First-principles data

formula	space group	system	functional	remark	E$_f$ [eV]
Hf4Ti2Al3C3	C2/c	neutral C vacancy (site 1 of 2), 24-atom cell, from the pure elements	PET-OMAD-S (machine-learned potential)	-	2.93
MgPt6Pd	Fm-3m	neutral Pt-on-Pd antisite, 32-atom cell, from the pure elements	HSE06	doubtful: it includes the strain energy of another functional's geometry	0.04
PbFCl-type calcium hydride chloride	-	neutral $\mathrm{V_{Cl}}$ center, 48-atom supercell, elemental reference states	HSE06	doubtful: it includes the strain energy of another functional's geometry	4.38
Rb$_3$PtO$_4$	I4/mmm	neutral $\mathrm{Rb_{i}}$ center, 32-atom supercell, elemental reference states	PBEsol	-	0.29
Mg$_5$Ag$_4$Cu	P4/mmm	neutral $\mathrm{V_{Mg}}$ center (site 3 of 3), 40-atom supercell, elemental reference states	MACE-MPA-0 (machine-learned potential)	-	1.58
Cd$_2$ZnSeTe$_2$	I-4m2	neutral $\mathrm{Te_{Se}}$ center, 30-atom supercell, elemental reference states	LDA	doubtful: it includes the strain energy of another functional's geometry	0.14
TiPt6Sn	P4/mmm	neutral Ti-on-Sn antisite, 32-atom cell, from the pure elements	PET-OMat-S (machine-learned potential)	-	-1.75
Hf3Zr3PdSb2	P31m	neutral Hf-on-Zr antisite, 27-atom cell, from the pure elements	SCAN+rVV10	doubtful: it includes the strain energy of another functional's geometry	0.41
In6AlSb7	Imm2	neutral In vacancy (site 2 of 3), 28-atom cell, from the pure elements	PBEsol	doubtful	2.22
Mn$_2$Rh$_9$Cu	P4/mmm	neutral $\mathrm{Mn_{Cu}}$ center, 48-atom supercell, elemental reference states	PBEsol	-	-0.77
MoCoP	Pnma	neutral $\mathrm{V_{Mo}}$ center, 24-atom supercell, elemental reference states	SCAN+rVV10	doubtful: it includes the strain energy of another functional's geometry	1.03
TcBr3	Pmmn	neutral Br vacancy (site 3 of 4), 32-atom cell, Br-rich	rVV10	-	2.53
ordered Sn$_{0.375}$Ge$_{0.4375}$Si$_{0.1875}$	Pm	neutral $\mathrm{V_{Ge}}$ center (site 2 of 7), 32-atom supercell, elemental reference states	HSE06	doubtful: it includes the strain energy of another functional's geometry	2.31
Ca5Zn2Al	Fmmm	neutral Al vacancy, 32-atom cell, from the pure elements	PET-OMat-S (machine-learned potential)	-	0.96
MnPd9Ni2	P4/mmm	neutral Mn-on-Pd antisite (site 1 of 4), 48-atom cell, from the pure elements	PET-OMat-S (machine-learned potential)	-	-0.17
Co$_3$NiGe$_8$	C2	neutral $\mathrm{V_{Co}}$ center (site 3 of 3), 36-atom supercell, elemental reference states	PBEsol	-	1.42